Calculated properties

compound; case; theory; remark; (0/-1) charge transition level above the VBM of amorphous In3GaZn2O8 [eV]
Ga_Hf near the a-HfO2/a-In3GaZn2O8 interface; z = 5.8 Å into a-HfO2 (z = 0 at interface 1), bonding neighbors: 6 O; TASK; "one site in one model; one charge is only metastable; the same calculation in HSE06 missed its lab check"; -0.43